{"compound": "AlFe2V", "space_group": "#225", "system": "+1% isotropic strain within the (001) plane", "method": "r²SCAN", "lowest ω_opt(Γ) (< 0 if imaginary) [cm⁻¹]": 244.6}
{"compound": "InBP2", "space_group": "#115", "method": "MACE-MPA-0 (machine-learned potential)", "lowest ω_opt(Γ) (< 0 if imaginary) [cm⁻¹]": 99.27}
{"compound": "Nb7Ge", "space_group": "#200", "method": "HSE", "lowest ω_opt(Γ) (< 0 if imaginary) [cm⁻¹]": 120.0}
{"compound": "HfAg2SeO6", "space_group": "#225", "method": "PET-OMat-S+D3(BJ) (machine-learned potential)", "lowest ω_opt(Γ) (< 0 if imaginary) [cm⁻¹]": -170.6}
{"compound": "ULi4O5", "space_group": "#87", "system": "+2.25% isotropic strain within the (001) plane", "method": "GGA-PBEsol", "lowest ω_opt(Γ) (< 0 if imaginary) [cm⁻¹]": 131.8, "average high-frequency dielectric constant": 4.259, "long-wavelength index of refraction (isotropic average)": 2.064, "extraordinary minus ordinary refractive index": 0.078}
{"compound": "TaZrSr2O6", "space_group": "#225", "method": "MACE-MPA-0 (machine-learned potential)", "lowest ω_opt(Γ) (< 0 if imaginary) [cm⁻¹]": -138.9}
{"compound": "MgSnSeTe", "space_group": "P3m1", "method": "rVV10", "lowest ω_opt(Γ) (< 0 if imaginary) [cm⁻¹]": 18.31}
{"compound": "InAl4N2As3", "space_group": "R3m", "method": "SevenNet-0 (machine-learned potential)", "lowest ω_opt(Γ) (< 0 if imaginary) [cm⁻¹]": 41.80}